Computed values

compound; theory; remark; Gibbs free energy change on adsorption (harmonic) at 200 °C and 10 Pa [eV]; Gibbs free energy change on adsorption (harmonic) at 300 °C and 10 Pa [eV]; Gibbs free energy change on adsorption (harmonic) at 400 °C and 10 Pa [eV]
Al(CH3)ClI on Al/Cu-terminated θ-CuAl2(101); optB88-vdW//rev-vdW-DF2; the same calculation in rev-vdW-DF2 missed its lab check on binding energies; -0.25; 0.02; 0.28
Al/Ru-terminated RuAl(110) with adsorbed C2H6; rev-vdW-DF2; this method missed its lab check on binding energies; 0.65; 0.85; 1.06